Calculated properties

* CoCaSiH (space group P4/nmm): DFT (r2SCAN) magnetic moment 0.00 μB per atom
* Mn2BaN2 (space group P3): DFT (r2SCAN) magnetic moment 0.13 μB per atom